Calculated properties

zinc blende ZnSe (F-43m, cubic), Cr on the Zn site by r2SCAN with HSE06 band edges (remark: less sure for a partly filled d or f shell; a charge may not be stable; the host's gap may be too narrow; this method missed its lab check) -> transition level above valence band (+2/+1) 0.04 eV, transition level below conduction band (+2/+1) 2.38 eV
shorted Hf0.5Zr0.5O2-based FeCAP (Pca21 phase, (001) orientation) with CoSi2(001) electrodes terminated by silicon, 4 cation planes thick, ordered alloy, fluorite-type CoSi2 strained to fit the film, abrupt single-domain model, polarization counted from cubic fluorite, at the interface that the polarization points toward by r2SCAN+rVV10 (remark: not checked against measurements; the electrode is strained by up to 5.1%) -> areal density of contacts from the film's Zr to the electrode's Si 15.1 per nm², shortest length of contacts from the film's Zr to the electrode's Si 2.83 Å, mean length of contacts from the film's Zr to the electrode's Si 2.93 Å
the aqueous cleavage of the Ga-O bond of Ga(OH)2(H2O)-OGa(OH)2(H2O) (a cluster model of Ga2O3) by F⁻, 3 further explicit waters, etchant at 1 mol/L, a path on which the metal first binds the new group by r2SCAN-D4/SMD//B3LYP-D4 (remark: this method missed its lab check; the metal has fewer neighbors than in many solids, so may react far more easily than its film; the metal may hold too few waters; ωB97M-V's barriers on metals are below measured ones; forms with a further bridge, which can be much lower, were left out) -> Gibbs energy barrier at 25 °C (largest rise from the reactants or any minimum reached first) 28.1 kJ/mol, log10 of the Eyring rate per bond in s⁻¹ (25 °C, 1 mol/L of etchant) 7.9
amorphous InGaZnO4, O atom (bonded to 1 In and 3 Ga; 2.93 Å from the defect) at an O vacancy holding one H (charge -1; as H on metal; the missing O was bonded to 2 In, 1 Ga and 1 Zn; nearest metals Zn at 1.6 Å, Ga at 2.2 Å, In at 2.4 Å, Ga at 3.1 Å and In at 3.3 Å) by r²SCAN (remark: not checked against measurements; a learned potential made the glass; metals trap two of the electrons, and in HSE06 such forms are almost never as stable as charge +1; without the cell's charged background, about 0.2 eV higher per unit of positive charge; with the core hole its sign may differ) -> initial-state O 1s binding-energy shift (relative to its element's mean in the defect-free film) 0.45 eV, initial-state O 1s binding-energy shift (relative to the same atom without the defect) 0.11 eV
Zn(C2H5)2/Mo(110) by optB88-vdW//rev-vdW-DF2 (remark: the same calculation in rev-vdW-DF2 missed its lab check on binding energies; some starts fell apart, so it may be short-lived) -> harmonic free energy of adsorption at 10 Pa (200 °C) -0.48 eV, harmonic free energy of adsorption at 10 Pa (300 °C) -0.22 eV, harmonic free energy of adsorption at 10 Pa (400 °C) 0.03 eV
gas-phase abstraction Ru(CH2CHCHCH2)(PhEt) + OH → Ru(cyclo[C(CH2CH2)CHCHCHCHCH])(CH2CHCHCH2) + H2O, PhEt: ethylbenzene by ωB97M-V//ωB97X-D3(BJ) (remark: this method missed its lab check on activation energies) -> activation enthalpy at 298 K (from separated reactants, doublet path) -16.3 kJ/mol
thermal ALD of TiSi2 on Si-terminated C49-TiSi2(021) (axes a < c < b) from TiCl4, then Si3H8, doses: 10 Pa for 2 s then 100 Pa for 10 s, with 5 s purges by a mean-field microkinetic model on optB88-vdW//rev-vdW-DF2 (worse than guessing on published processes) (remark: this model missed its lab check; some by-products' volatility is assumed) -> lowest temperature of the ALD window (scanned from 50 to 400 °C) 250 °C, highest temperature of the ALD window (scanned from 50 to 400 °C) 400 °C
non-crystalline Ga2O3, O atom (neighbours Ga at 1.80 Å (which has 4 O), Ga at 1.82 Å (4 O), Ga at 2.34 Å (4 O); 3.01 Å from the defect) at an O vacancy (charge 0; the missing O was bonded to 3 Ga; nearest metals Ga at 1.1 Å, Ga at 1.7 Å, Ga at 2.6 Å, Ga at 3.1 Å and Ga at 3.5 Å), 1 eV line broadening, absolute energy scale set by the measured peak of ZnO by r2SCAN with half a core hole (remark: not checked against measurements; a learned potential made the glass) -> peak cross-section of the O K-edge absorption (1st of 3 peaks) 1.22 Mb, peak cross-section of the O K-edge absorption (2nd of 3 peaks) 0.99 Mb, peak cross-section of the O K-edge absorption (3rd of 3 peaks) 0.54 Mb
In-Ga-Zn oxide (amorphous, 2:2:1 metal atomic ratio), In atom (bonded to 5 O at 2.05 to 2.24 Å), defect-free, melt-quenched sample 2 by r2SCAN with semicore states (remark: such values missed their lab check, which had only other elements; a learned potential made the glass; the sign means little, as η is near 1) -> quadrupole coupling C_Q of ¹¹⁵In 174 MHz
CH3Cl adsorbed on Al-terminated γ-TiAl(110) by detailed balance with unit sticking on rev-vdW-DF2 (remark: this method missed its lab check on binding energies) -> log10 of the desorption rate constant in s⁻¹ (200 °C) 11.4, log10 of the desorption rate constant in s⁻¹ (300 °C) 11.9, log10 of the desorption rate constant in s⁻¹ (400 °C) 12.1
Si (Fd-3m, cubic), (110)[1-10] shear loading, all other σ_ij = 0 by RPBE -> true shear stress (at 21% shear strain) 7.97 GPa, true shear stress (at 24.5% shear strain) 8.47 GPa, true shear stress (at 28% shear strain) 8.71 GPa, true shear stress (at 31.5% shear strain) 8.79 GPa, true shear stress (at 35% shear strain) 8.64 GPa, true shear stress (at 38.5% shear strain) 8.32 GPa
*CH3CH(CH3)O → *CH3CHCH3 + *O on Al3Ti(110) (Al-terminated) by harmonic transition-state theory on r2SCAN+rVV10//rev-vdW-DF2 (remark: the same calculation in rev-vdW-DF2 missed its lab check on barriers; the barrier may be too low, as DFT didn't follow the whole path) -> log10 of the forward rate constant in s⁻¹ (200 °C) 5.7, log10 of the forward rate constant in s⁻¹ (300 °C) 7.1, log10 of the forward rate constant in s⁻¹ (400 °C) 8.0, log10 of the backward rate constant in s⁻¹ (300 °C, per site at unit coverages) 0.8
α-cristobalite SiO2(101) with a surface F concentration of 4.9 × 10¹⁴ atoms/cm², etch step (*O)3SiF + CH3F(g) → (*O)2SiF2 + *OCH3 (CH3F breaking the Si-O back bond), computational cell spanning 1.63 nm² in the surface plane by transition-state theory on HSE06-D3(BJ)//r2SCAN+rVV10 with a CCSD(T) cluster correction (remark: r2SCAN+rVV10 missed its lab check on barriers) -> log10 of the rate of crossing the barrier in s⁻¹ (from the gas at 1 Torr, per free site, 25 °C) -44.0, log10 of the rate of crossing the barrier in s⁻¹ (from the gas at 1 Torr, per free site, 250 °C) -23.9, log10 of the rate of crossing the barrier in s⁻¹ (from the gas at 1 Torr, per free site, 600 °C) -13.0, log10 of the rate constant of crossing the barrier in s⁻¹ (from the adsorbed state, 25 °C) -37.7, log10 of the rate constant of crossing the barrier in s⁻¹ (from the adsorbed state, 250 °C) -16.5
AlH2(Me-amd) adsorbed on Al/Co-terminated CoAl(110), Me-amd: N,N'-dimethylacetamidinate by rev-vdW-DF2 (remark: this method missed its lab check on binding energies) -> harmonic free energy of adsorption at 10 Pa (200 °C) -2.36 eV, harmonic free energy of adsorption at 10 Pa (300 °C) -2.09 eV, harmonic free energy of adsorption at 10 Pa (400 °C) -1.83 eV
amorphous Ga-Zn-O with Ga:Zn = 1:1, H atom (neighbours Ga at 1.70 Å (which has 3 O), Zn at 1.70 Å (3 O); nearest O at 2.61 and 2.76 Å) at an O vacancy holding one H (charge 0; as H on metal; the missing O was bonded to 2 Ga and 2 Zn; nearest metals Zn at 1.9 Å, Ga at 2.1 Å, Ga at 2.1 Å, Zn at 2.3 Å and Zn at 3.2 Å) by r²SCAN (remark: not checked against measurements; a learned potential made the glass; this form is never the stable one in HSE06) -> isotropic ¹H hyperfine coupling 28.2 MHz, principal ¹H hyperfine value (smallest in size) 25.7 MHz, principal ¹H hyperfine value (middle in size) 26.0 MHz, principal ¹H hyperfine value (largest in size) 33.0 MHz
clean RuAl(110) slab, C atom (in C10H9Ru; bonded to H and 2 C, and to 2 Ru of the surface) of reacted RuCp2 (split into C10H9Ru (on Al and Ru) and H (on Ru)), areal coverage of 1.00 per square nanometer by PBEsol ΔSCF on r2SCAN+rVV10 geometries (remark: not checked against measurements; other products may be lower) -> core-level C 1s binding-energy shift (relative to C bonded to H, 2 C and Ru in gaseous RuCp2, after adding the adsorbate-free surface's work function) -0.59 eV
In-Ga-Zn oxide (amorphous, 4:1:1 metal atomic ratio), O atom (bonded to 2 In, 1 Ga and 1 Zn; 3.84 Å from the defect) at an O vacancy holding two H (charge 0; as two H on metals; the missing O was bonded to 3 In and 1 Ga; nearest metals In at 2.2 Å, In at 2.2 Å, In at 2.2 Å, Ga at 2.3 Å and In at 3.1 Å) by LAK on r2SCAN geometries (remark: such values missed their lab check; a learned potential made the glass) -> quadrupole coupling C_Q of ¹⁷O -1.89 MHz
RuCp2 adsorbed on a free monolayer of MoS2, coverage 0.72 per nm², intact by r2SCAN+rVV10 (remark: not checked against measurements) -> adsorption energy (negative if bound) -0.47 eV
gas-phase dissociative electron attachment e⁻ + Si(O)MeF → SiMeF + O⁻ by PBE0-D3(BJ)//ωB97X-D3(BJ) (remark: not checked against measurements) -> thermochemical threshold energy at 0 K 4.74 eV
F on O's site in amorphous In-Ga-Zn oxide (In:Ga:Zn = 2:3:1), charge +1, as a fluoride ion, with F bonded to Ga at 1.90 Å, In at 2.36 Å by r²SCAN (remark: a learned potential made the glass) -> highest harmonic wavenumber of the defect's atoms, with the host held 408 cm-1, Bader charge of that F -0.80 e
wurtzite AlN (P6_3mc, hexagonal), Ni on the Al site, each chemical potential set to the energy per atom of the pure element by HSE (remark: a hybrid suits this metal reservoir poorly; not checked against measurements) -> formation energy with Fermi level in mid gap 3.99 eV, most stable charge with Fermi level in mid gap -1 e, formation energy with Fermi level at valence band top (charge +1) 4.36 eV, formation energy with Fermi level at valence band top (charge 0) 4.58 eV, formation energy with Fermi level at valence band top (charge -1) 6.79 eV, formation energy with Fermi level at valence band top (charge -2) 11.54 eV
aqueous equilibrium C2H5O7P2³⁻ ⇌ C2H4O7P2⁴⁻ + H⁺, ligand, in any protonation state: 1-hydroxyethane-1,1-diphosphonate by r2SCAN-D4/SMD//B3LYP-D4 with 12 explicit outer waters (remark: the method's mean absolute error on like measurements is 2.0 log units) -> pKa at 25 °C 10.5
single Cu atom adsorbed at an A-type, square-microfaceted step of Rh(111) by r2SCAN+rVV10 (remark: the slab's magnetism may be an artefact) -> energy at the step's foot relative to the terrace -0.882 eV
the sixth intermediate in the aqueous cleavage of the Si-N bond of Si(NH2)2F-NHSiH3 (a cluster model of silicon nitride) by NH2OH (by its O), 3 further explicit waters, etchant at 1 mol/L, associative path; at this point: adduct by B3LYP-D4/C-PCM -> Si-N distance (bond to the leaving group) 2.009 Å
OH-terminated amorphous Al2O3 (7.2 OH nm⁻²), reaction O-H* + GeH4 → O-GeH3* + H2, cell footprint 1.11 nm² by ωB97M-V//r2SCAN+rVV10 (remark: r2SCAN+rVV10 missed its lab check on barriers; a higher saddle may lie on the way; a lower path may exist; includes a surface proton's move; one patch of a glass that a learned potential made; other bonds change too; the slab has a lower form) -> activation barrier (from the adsorbed state) 1.93 eV
monoclinic HfO2 (P21/c), interstitial W, charge -1, spin 1/2, about C1 symmetry, nucleus: O with 3 Hf at 2.10 to 2.17 Å and 1 W at 2.17 Å, 2.17 Å from the atom with the most spin by HSE -> isotropic ¹⁷O hyperfine coupling a -3.16 MHz, axial ¹⁷O hyperfine coupling b (A∥ = a + 2b) -2.83 MHz, quadrupole coupling eQVzz/h of ¹⁷O -2.16 MHz, field-gradient asymmetry η 0.60, net spin on the atom (in its Voronoi cell) 0.019 electrons, net p spin on the atom (in its PAW sphere) 0.008 electrons
wurtzite GaN with Lu on 33.3% of the cation sites, (0001) film at 0% biaxial strain, one quasi-random Ga32Lu16N48 cell by r2SCAN+rVV10 -> mean Born effective charge of Ga (perpendicular to c) 2.72 e, mean Born effective charge of Ga (along c) 2.80 e, mean Born effective charge of Lu (perpendicular to c) 2.84 e, mean Born effective charge of Lu (along c) 3.18 e, mean Born effective charge of N (perpendicular to c) -2.76 e, mean Born effective charge of N (along c) -2.93 e
glassy Si4O5N2, one He atom, at the migration bottleneck of one glass model, inside a ring with 6 Si, 1 N and 5 O members, centred 2.13 Å from the nearest atom before gas insertion, tightest contact 2.27 Å from guest He to host O by r2SCAN+rVV10 (remark: a learned potential made the glass) -> length of the hop over the barrier 5.4 Å, largest net move of an atom of the glass in the hop over the barrier 0.0 Å, barrier of that single hop from its shallower side (at coarser settings) 0.37 eV, barrier of that single hop from its deeper side (at coarser settings) 0.38 eV
polar Pca2₁ phase of ZrO2 with 3.12 cat.% Ca and compensating vacancies on 1.56% of O sites, coherent with the (111) plane of the polar phase at 0% biaxial strain, in its own most stable orientation, one SQS supercell (Zr31CaO63) by r²SCAN (remark: not checked against measurements) -> shortest edge of the pseudocubic cell 5.078 Å, middle edge of the pseudocubic cell 5.116 Å, longest edge of the pseudocubic cell 5.288 Å
gas-phase dissociative electron attachment e⁻ + ZnEt(tBu) → Zn(tBu)⁻ + C2H5 by B2GP-PLYP-D3(BJ)//ωB97X-D3(BJ) (remark: not checked against measurements) -> thermochemical threshold energy at 0 K 1.78 eV
gas-phase reaction Ru(CO)4 → Ru(CO)3 + CO by a collision-limit estimate on ωB97M(2)//PBE0-D3(BJ) (remark: not checked against measurements) -> log10 of an upper bound on the high-pressure rate constant in s⁻¹ (200 °C) -0.9, log10 of an upper bound on the high-pressure rate constant in s⁻¹ (300 °C) 2.4, log10 of an upper bound on the high-pressure rate constant in s⁻¹ (400 °C) 4.8
MoO(NH3)Cl4/β-Mo2N(001) (mixed Mo/N termination) by rev-vdW-DF2 (remark: this method missed its lab check) -> formation energy (against Mo(s), HCl(g), NH3(g), H2O(g) and H2(g)) -6.83 eV